Simulation summary

Compound & Space group & System & Method & Calculated band gap [eV] \\
\hline
ScInAl$_{2}$O$_{6}$ & P$\bar{3}$m1 & external pressure of 12 GPa & rMS-RPBEl & 3.52 \\